Calculated properties

We ran rev-vdW-DF2 on r²SCAN+rVV10 geometries on single Fe atom on S-deficient freestanding monolayer 1T-HfS2, with a closest pair of S atoms removed from the top and bottom surfaces (remark: the same calculation in r2SCAN+rVV10 missed its lab check) and found that its energy relative to an adatom on the pristine sheet (at the transition state for passing through) is 0.89 eV.

When a lone Li atom on free-standing graphene with a single C vacancy, strained by +2% biaxially is calculated with rev-vdW-DF2 on r²SCAN+rVV10 geometries (remark: the same calculation in r2SCAN+rVV10 missed its lab check), the energy relative to an adatom on the pristine sheet (at its deepest site) is -1.43 eV and the energy relative to an adatom on the pristine sheet (at the transition state for passing through) is 0.95 eV.